First-principles data

rock-salt TiN, O_N defect, substitution level 1/16; MACE-MPA-0 (machine-learned potential); substitutional energy -1.69 eV
Rh2As (space group Fm-3m), P substituting for As, 1 in 8; r2SCAN; substitutional energy -0.82 eV
KY2CuS4 (space group Cmcm, No. 63), Pb_Cu defect, substitution level 1/4; r2SCAN (remark: doubtful); substitutional energy 3.36 eV
YCuAs2 (space group P4/nmm, No. 129), Sn_As defect (4-fold site), substitution level 1/16; PET-MAD-S 1.6 (machine-learned potential); substitutional energy 1.78 eV